Computed values

According to optB88-vdW//r²SCAN+rVV10, the reaction Mo(cht)(CO)3 → Mo(cht)(CO)2* + CO (Mo(cht)(CO)3 = tricarbonyl(cycloheptatriene)molybdenum) on amorphous Ta2O5 with 4.7 OH per nm² (1.27 nm² cell) (remark: not checked against measurements; one patch of a glass that a learned potential made; other bonds change too; the slab has a lower form) has a final-state energy with products adsorbed, relative to reactants at infinite separation of -0.68 eV, a reaction energy between isolated reactants and isolated products of -0.15 eV and an energy cost of desorbing the volatile by-product of 0.53 eV. At the HSE06-D3(BJ)//r²SCAN+rVV10 level, the etch step (*Ge)(*GeH)2GeH + H2O(g) → (*GeH)2GeH(OH) + *GeH (H2O breaking the Ge-Ge back bond) on Ge(110) with a monolayer of H (one on each outermost Ge atom) (1.36 nm² supercell) (remark: its k-points omit Γ, so the gap may be too wide) shows a calculated thin-slab bandgap (before the etch step, surface states included) of 2.47 eV, a highest occupied level of the slab relative to the vacuum level before reaction of -5.14 eV, a vacuum-referenced lowest unoccupied eigenvalue of the slab prior to the step of -2.67 eV and a calculated thin-slab band gap including surface states with the products adsorbed of 2.48 eV. According to HSE06+rVV10 on r²SCAN+rVV10 geometries, one Ag atom on free-standing graphene with a single C vacancy, at 2% biaxial tension (remark: the same calculation in r2SCAN+rVV10 missed its lab check) has an adsorption energy at the most stable site, relative to the isolated atom (positive = bound) of 2.32 eV, an ETS − E_free atom for penetration through the sheet of 0.07 eV, a most favorable site energy, adatom on the perfect sheet as reference of -2.15 eV and an energy at the top of the pass-through path measured from the adatom state on the pristine monolayer of 0.25 eV. According to scalar-relativistic r²SCAN, the isolated neutral Cd–I diatomic system (most stable electronic state found, E = 0 for the dissociated atoms) (remark: not checked against measurements) has an interaction energy at a separation of 0.35 Å of 9355.6 eV, an interaction energy at a separation of 0.4 Å of 6517.6 eV, an interaction energy at a separation of 0.45 Å of 4733.3 eV, an interaction energy at a separation of 0.5 Å of 3515.9 eV, an interaction energy at a separation of 0.6 Å of 1994.4 eV and an interaction energy at a separation of 0.7 Å of 1163.0 eV. At the DD-r²SCAN level, the (Al_Hf–N_O) defect complex in ordered Hf0.5Zr0.5O2 (Pc, monoclinic) (ordered alloy, lowest-energy configuration for each charge state) (remark: not checked against measurements) shows a relaxation volume in charge state +3 with the Fermi level at the valence band maximum of 2.1 Å^3 and a trace of the relaxation volume tensor for q = +3, EF at the CBM of 8.6 Å^3. According to r2SCAN, Mo substituting for Si at the coincidence interface of tetragonal MoSi2(110) with Si-terminated 3C-SiC(111) (substituting for Si 0.7 Å from the interface plane, one antisite atom per 0.71 nm², matched at 4:9 surface cells, rotated by 0.1°, SiC strained by -2% and -2.3%) (remark: not checked against measurements; an idealized interface, with no sites tried inside the SiC) has a solute binding energy relative to a substitutional site in bulk MoSi2, negative if bound of -2.93 eV. According to HSE06, Mg on Zn's site next to interstitial F in InGaZnO4 (P2/m) (Ga and Zn ordered in rows, charge 0, spin 1/2, about C1 symmetry, nucleus: Zn with 5 O at 1.96 to 2.08 Å, 2.08 Å from the atom with the most spin) (remark: a lower, rearranged state exists; the isotropic part lacks core polarization) has a ⁶⁷Zn isotropic hyperfine interaction A_iso of -24.6 MHz and an axial hyperfine parameter b(⁶⁷Zn) (where A∥ = a + 2b) of 1.32 MHz. At the PBEsol level, HfO2:Gd (12.5 cat%) in the monoclinic P21/c phase with compensating V_O on 3.12% of sites (zero external stress, random alloy modelled by one Hf28Gd4O62 SQS) (remark: not checked against measurements; 4f levels left out) shows a calculated band gap Eg (counting any defect levels) of 3.72 eV. According to transition-state theory on r²SCAN+rVV10, the reaction O-H* + MoCp2H2 → O-MoH(C5H5)2* + H2 (MoCp2H2 = bis(cyclopentadienyl)dihydridomolybdenum) on native copper oxide modeled as Cu2O(100) with 5.6 bridging OH nm⁻² (A = 1.43 nm², P = 10 Pa) (remark: this method missed its lab check on sticking probabilities; a higher saddle may lie on the way; an unconfirmed saddle; with estimated vibrations) has a log10 of the attempt frequency for reaction from the adsorbed state in s⁻¹ at 250 °C of 12.3 and a log10 of the rate constant from the adsorbed state in s⁻¹ at 250 °C of -8.4. According to PBEsol + non-self-consistent spin-orbit coupling on rescaled r²SCAN geometries, a free-standing (110) nanofilm (thickness 1.89 nm) of RhAl (Pm-3m, cubic) (9 monolayers, 300 K, transport along [001]) (remark: not checked against measurements) has a ballistic Landauer conductance per unit width at μ − EF = -0.2 eV of 12.4 G₀/nm, a ballistic Landauer conductance per unit width at μ − EF = -0.1 eV of 12.5 G₀/nm, a ballistic Landauer conductance per unit width at μ − EF = +0.1 eV of 13.3 G₀/nm and a ballistic Landauer conductance per unit width at μ − EF = +0.2 eV of 13.9 G₀/nm. At the LAK on r²SCAN geometries level, an In atom (with a share of the trapped electrons; neighbours O at 2.06, 2.23, 2.24 and 2.26 Å; nearest metal Zn at 2.73 Å; 4.39 Å from the defect) at interstitial H (charge -1; as a hydroxyl; nearest metals Zn at 2.4 Å, Zn at 2.5 Å, In at 2.5 Å, In at 2.6 Å and In at 2.7 Å) in indium zinc oxide (amorphous, 1 In per 1 Zn) (remark: such values missed their lab check, which had only other elements; a learned potential made the glass; it may ionize in a larger cell; metals trap two of the electrons, and in HSE06 such forms are almost never as stable as charge +1; includes a lasting rearrangement of the glass) shows a ¹¹⁵In NQCC (C_Q) of -240 MHz and a ηQ of 0.53. According to ωB97M-V//ωB97X-D3(BJ), gaseous GaHI (name: hydridoiodogallium) has a contribution of gallium 4p atomic orbitals to the molecular orbital that loses an electron on vertical ionization of 31 %, a contribution of gallium 4s atomic orbitals to the molecular orbital that loses an electron on vertical ionization of 25 %, a contribution of iodine 5p atomic orbitals to the molecular orbital that loses an electron on vertical ionization of 23 %, a contribution of hydrogen 1s atomic orbitals to the molecular orbital that loses an electron on vertical ionization of 14 %, a fraction of the orbital vacated by vertical ionization not spanned by the occupied free-atom shells of 7 % and an rms radius of the hole orbital for vertical ionization of 2.0 Å. According to rev-vdW-DF2, the reaction CH2NH* → CH2N* + H* on Ni/Si-terminated NiSi(111) (remark: this method missed its lab check) has a forward activation barrier from the adsorbed reactant of 1.49 eV and an energy of the activated complex relative to the reactant in the gas phase of -0.95 eV. At the ωB97M-V/C-PCM//B3LYP-D4 with no outer waters level, complex formation in water ([BiCl2(H2O)6]⁺ + Cl⁻ ⇄ [BiCl3(H2O)3] + 3 H2O) (remark: the same calculation in ωB97M-V/SMD missed its lab check) shows a log₁₀ K_bind (25 °C) of 7.3. At the ωB97X-D3(BJ) level, gaseous SI (name: sulfur monoiodide) shows a Hirshfeld charge of the sulfur atom of -0.08 e, a Hirshfeld charge of the iodine atom of 0.08 e, a Hirshfeld spin on S of 0.77 and a Hirshfeld spin on I of 0.23. At the transition-state theory on ωB97M-V//r²SCAN+rVV10 level, the reaction N-H* + Sn(NMe2)4 → N-Sn(NMe2)3* + HNMe2 (first ligand exchange) on NH2- and H-covered AlN(10-10), each outermost Al bearing one NH2 and each outermost N one H (surface cell area 0.93 nm²) (remark: r2SCAN+rVV10 missed its lab check on barriers; a higher saddle may lie on the way; a lower path may exist; crowded by its periodic images) shows a log k (base 10, s⁻¹) referenced to the adsorbed state, T = 100 °C of 0.4, a log k (base 10, s⁻¹) referenced to the adsorbed state, T = 200 °C of 3.0, a log k (base 10, s⁻¹) referenced to the adsorbed state, T = 300 °C of 4.7 and a log k (base 10, s⁻¹) referenced to the adsorbed state, T = 400 °C of 5.9. At the r²SCAN+rVV10 level, the reaction O-H* + Ir(acac)3 → O-Ir(acac)2* + Hacac (first ligand exchange) on α-Al2O3(0001), hydroxylated, 15.3 bridging OH groups/nm² (surface cell area 1.37 nm²) (remark: not checked against measurements) shows an energy needed to release the adsorbed product into the gas phase of 1.63 eV. At the CCSD(T)//ωB97X-D3(BJ) level, dissociative electron ionisation of isolated InF2(OH) (products: InF2, OH⁺, 2 e⁻) (remark: not checked against measurements) shows a reaction threshold energy from thermochemistry at 0 K of 16.42 eV. At the RPBE-D3//r²SCAN+rVV10 level, atomic O adsorbed on a free monolayer of WSe2 (coverage 0.66 per nm²) (remark: not checked against measurements) shows an adsorption energy, negative when adsorption is favourable of -2.66 eV and an adsorption energy using one-half the total energy of free O2 as the zero of 0.24 eV. At the ωB97X-D3(BJ) level, gaseous GaF2(OH)⁺ (doublet, cation of: difluoro(hydroxo)gallium) shows a center-to-ligand Ga-F separation of 1.687 Å, a gallium–oxygen distance of 2.026 Å, a bond angle ∠(F–Ga–F) of 155 deg, a smallest F–Ga–O valence angle of 102 deg and a maximum F–Ga–O valence angle of 103 deg. According to PBEsol, a (001) SrTiO3/SrZrO3 perovskite SL (1 and 1 cation planes in turn, stress-free, space group Pc, pseudocubic axes a ≤ b) (remark: not checked against measurements; omits the quantum motion that keeps real SrTiO3 non-polar) has an average a-axis polar displacement of titanium atoms of 0.123 Å, an average b-axis polar displacement of titanium atoms of 0.123 Å and a c component of the average Ti polar displacement of 0.015 Å. At the ωB97M-V/SMD//B3LYP-D4 level, the aqueous cleavage of the Si-N bond of Si(OPO(OH)2)(OH)2-NHSiH3 (a cluster model of nitride in phosphoric acid) by HF2⁻ (extra explicit waters: 3, etchant: 1 M, mechanism: associative) (remark: this method missed its lab check; ωB97M-V's Si-N barriers are far below those from measured etch rates) shows a Gibbs free energy barrier at 25 °C (largest rise from the reactants or any preceding minimum) of 31.8 kJ/mol and a per-bond log10 TST rate (rate in s⁻¹) for 1 M etchant at T = 25 °C of 7.2. According to PBEsol ΔSCF on HSE06 geometries, an O atom (bonded to 2 Zn at 2.03 to 2.08 Å and 2 In at 2.11 to 2.14 Å; 7.0 Å into the amorphous InGaZnO4 from the interface) in a stack of all-amorphous Al2O3-on-InGaZnO4 stack (remark: atoms' shifts narrowly missed their lab check; one small model of the interface) has an O 1s binding energy shift relative to the average inside the amorphous InGaZnO4 of -0.30 eV, an initial-state component of the oxygen 1s chemical shift from the mean peak position inside the amorphous InGaZnO4 of -0.25 eV and a screening contribution to the O 1s binding energy shift relative to the average in the amorphous InGaZnO4 interior of -0.05 eV. At the r²SCAN+rVV10 on rescaled rev-vdW-DF2 geometries level, the Mo(110) slab with a single Ag-for-Mo substitution at 4.4 Å depth (remark: the same calculation in rev-vdW-DF2 missed its lab check on pure metals) shows an E_sub (Ag replacing Mo, solid Ag and Mo as references) of 2.00 eV. According to transition-state theory on rev-vdW-DF2//r²SCAN+rVV10, the reaction MoCl5 → MoCl4* + Cl* at a full inhibitor layer of 1-hexene (bound by BuCHCH2 → C6H11* + ½ H2; 3.4 per nm²), less one molecule per cell, on bare W(110) (1.48 nm² cell, gas at 10 Pa) (remark: not checked against measurements; an unconfirmed saddle; the inhibitors move aside, over an unknown barrier; the product can fall back, so it assumes a further step that takes 1 s; with estimated vibrations) has a log10 of the site-normalised net rate (s⁻¹) at 250 °C, parallel reactions not considered of 0.8, a log10 of the site-normalised net rate (s⁻¹) at 400 °C, parallel reactions not considered of 0.8 and a log10 of the site-normalised net rate (s⁻¹) at 550 °C, parallel reactions not considered of 0.2. At the rev-vdW-DF2 level, an ordered monolayer of the aminosilane C16H34F3NSi (O-H* + R-SiMe2(NMe2) → O-SiMe2R* + HNMe2, R = 12,12,12-trifluorododecyl) on (0001) plane of low quartz (α-SiO2) with a silanol number of 9.7 OH/nm² (all geminal) (coverage 3.25 molecules nm⁻², 2 per surface cell) (remark: this kind of calculation missed its lab check) shows a monolayer thickness d between the uppermost atoms of the uncoated substrate and of the molecules, neglecting H of 13.1 Å. At the r²SCAN+rVV10 level, a free-standing (110) slab of monoclinic (P21/c) HfO2 with 8 cation layers (clean slab) (remark: not checked against measurements; the k-mesh can miss a band edge) shows an EA (bulk band edge, mean of both faces) of 1.63 eV. According to detailed balance with unit sticking on RPBE//rev-vdW-DF2, SiI3OCH(CH3)2 on a C54 TiSi2(131) surface terminated by both Si and Ti atoms (indexed with a < b < c) (remark: the same calculation in rev-vdW-DF2 missed its lab check on binding energies; an adsorbate has partly split; some starts fell apart, so it may be short-lived) has a log10 of the desorption rate constant in s⁻¹ at 200 °C of 9.5, a log10 of the desorption rate constant in s⁻¹ at 300 °C of 11.0 and a log10 of the desorption rate constant in s⁻¹ at 400 °C of 12.0. According to CCSD(T)//ωB97X-D3(BJ), NbF5 + SiH2I2 → NbF4I + SiH2FI (gas-phase ligand exchange) (remark: not checked against measurements) has a 298 K reaction enthalpy of -18.4 kJ/mol. According to rev-vdW-DF2, the reaction ScHCl2* → ScCl2* + H* on Al/Sc-terminated Al3Sc(111) (remark: this method puts whole depositions too far uphill) has an energy of reaction with all species adsorbed separately of -0.10 eV. At the harmonic transition-state theory on rev-vdW-DF2 level, the C2H5* fragmentation step giving CH3* + CH2* on an Co(0001) slab (remark: this method missed its lab check on barriers) shows a log10 of the forward rate constant in s⁻¹ at 200 °C of 3.1, a log10 of the forward rate constant in s⁻¹ at 300 °C of 4.9, a log10 of the forward rate constant in s⁻¹ at 400 °C of 6.2 and a log10(k_rev/s⁻¹) at 300 °C, per site at unit coverages of 4.1. At the r²SCAN+rVV10 level, interstitial F at the coincidence interface of C54 TiSi2(001) with two sheets of graphene (one solute atom per 0.59 nm², matched at 1:4 surface cells, rotated by 0.1°, graphene strained by -2.8% and -3.4%, with a the shortest axis and c the longest) (remark: the same calculation in r2SCAN missed its lab check; an idealized interface, with no sites tried inside the graphene) shows a Rice-Wang strengthening energy η per solute atom (η < 0 for embrittlement, solute on the graphene side after separation) of 2.98 eV and a change in the work of separation per area (solute on the graphene fracture surface) of 0.81 J/m².